- M-type LuTaO4 (space group C2/c), Ta-site Mn (Mn_Ta), substituted fraction x = 1/4: DFT (r2SCAN) length of lattice vector a 6.935 Å, b 10.86 Å, length of lattice vector c 4.982 Å, ⟨dNN⟩ (dopant site, 4-fold coordination) 1.727 Å, per-atom volume change ΔV/V0 -1.196 %
- Bi2O2S (space group C2/c): DFT (PBEsol) length of lattice vector a 9.885 Å, b 6.565 Å, length of lattice vector c 6.807 Å
- TiSi3TaC5 (space group P3m1): DFT (r2SCAN) length of lattice vector a 3.186 Å, length of lattice vector c 13.27 Å
- MgCd4O5 (space group I4/m): hybrid DFT (HSE06) length of lattice vector a 7.315 Å, length of lattice vector c 4.619 Å, density 7.443 g/cm^3, average nearest-neighbor distance 2.224 Å, minimum distance between any two atoms 2.154 Å